## bare β-Si3N4(0001), surface Si atom (bonded to H and 3 N; 0.2 Å below the adsorbate-free surface's top heavy atom) beside reacted AsH3 (split into AsH (on N and Si), H (on Si) and H (on N)), coverage 0.67 per nm²
PBEsol ΔSCF on r2SCAN+rVV10 geometries results
remark: its lab check passed, but had no case like this; the surface is metastable, as it has a lower form; other products may be lower
core-level Si 2p3/2 binding energy (from the vacuum level of the adsorbate-free surface, calibrated to one measured line): 106.92 eV
core-level Si 2p3/2 binding-energy shift (relative to the substrate's own line): 0.19 eV

## bare Si(111) reconstructed 2×2 with adatoms and rest atoms, surface Si atom (bonded to 3 Si, and to Si of the adsorbate; 1.1 Å below the adsorbate-free surface's top heavy atom) beside reacted SiCl4 (split into Cl3Si (on Si) and Cl (on Si)), coverage 0.65 per nm²
r2SCAN ΔSCF on r2SCAN+rVV10 geometries results
remark: its lab check passed, but had no case like this; the real surface's full reconstruction is left out; other products may be lower
core-level Si 2p3/2 binding energy (from the vacuum level of the adsorbate-free surface, calibrated to one measured line): 104.28 eV
core-level Si 2p3/2 binding-energy shift (relative to the substrate's own line): 0.21 eV
initial-state part of the Si 2p3/2 shift (relative to the substrate's own line): 0.03 eV
final-state (screening) part of the Si 2p3/2 shift (relative to the substrate's own line): 0.18 eV

## bare (001) surface of C54-TiSi2, surface Si atom (bonded to 2 Si and 2 Ti, and to C of the adsorbate; level with the adsorbate-free surface's top heavy atom; one of 2 alike) beside reacted CF (split into C (on Si and Ti) and F (on Ti)), coverage 0.64 per nm²
PBEsol ΔSCF on r2SCAN+rVV10 geometries results
remark: its lab check passed, but had no case like this; the thin slab distorts; the surface is metastable, as it has a lower form; other products may be lower
core-level Si 2p3/2 binding energy (from the Fermi level, calibrated to one measured line): 99.73 eV
core-level Si 2p3/2 binding-energy shift (relative to the substrate's own line): 0.58 eV

## bare Si0.5Ge0.5(100), with buckled dimers (p(2×2)), surface Si atom (bonded to 3 Ge, and to N of the adsorbate; 0.4 Å below the adsorbate-free surface's top heavy atom) beside reacted Sn(NMe2)4 (split into C6H18N3Sn (on Ge and Si) and C2H6N (on Si)), coverage 0.82 per nm²
HSE06 ΔSCF on r2SCAN+rVV10 geometries results
remark: its lab check passed, but had no case like this; one random arrangement of the alloy; other products may be lower
core-level Si 2p3/2 binding energy (from the vacuum level of the adsorbate-free surface, calibrated to one measured line): 104.75 eV
core-level Si 2p3/2 binding-energy shift (relative to the substrate's own line): 0.52 eV

## α-cristobalite SiO2(101) with 4.9 Q³ silanols/nm², surface Si atom (bonded to 3 O, and to F of the adsorbate; 0.8 Å below the adsorbate-free surface's top heavy atom) beside adsorbed atomic F, coverage 0.61 per nm²
PBEsol ΔSCF on r2SCAN+rVV10 geometries results
remark: its lab check passed, but had no case like this; at best metastable, as a reacted form is lower; a bond of the surface opens
core-level Si 2p3/2 binding energy (from the vacuum level of the adsorbate-free surface, calibrated to one measured line): 108.87 eV
core-level Si 2p3/2 binding-energy shift (relative to the substrate's own line): 0.47 eV

## clean m-HfO2(-111), Si atom (bonded to H and 3 C) of intact adsorbed SiHMe3, coverage 0.76 per nm²
r2SCAN ΔSCF on r2SCAN+rVV10 geometries results
remark: its lab check passed, but had no case like this
core-level Si 2p3/2 binding energy (from the vacuum level of the adsorbate-free surface, calibrated to one measured line): 106.03 eV